- cubic Mg$_{3}$SiO [#221]: LDA volume 14.2 Å³ per atom
- orthorhombic platinum manganese [#51]: PBEsol+DMFT largest lasting moment of a d shell in the paramagnet 3.838 μB, largest instantaneous moment of a d shell 3.956 μB